Formula  Space group  Functional  Result
CaNiO3  I4/mcm  r²SCAN+U  volume-normalised absorption cross-section of a small spherical particle in water over 400–700 nm 32 μm²/μm³; volume-normalised absorption cross-section of a small spherical particle in water over 700–1350 nm 17 μm²/μm³
V<sub>3</sub>Rh<sub>3</sub>Ir<sub>2</sub>  Immm  DFT-r2SCAN  total m<sub>s</sub> (with SOC) 1.83 μB per formula unit
ZrAuZn  P63/mmc  DFT-r2SCAN  average Bader volume of Zr 14.7 Å³; average Bader volume of Au 23.8 Å³; average Bader volume of Zn 14.1 Å³
YMgO  Cmce  DFT-r2SCAN  unscreened Drude plasma energy 2.35 eV; minimum principal-axis bare plasma energy ħω_p,min 0.33 eV; lowest plasmon energy 4.18 eV; spectral width of the transmission window above the plasmon 0.15 eV; LSPR quality factor −ε′/ε″ (λ = 633 nm) 0.66; solar absorptivity of the opaque material 32 %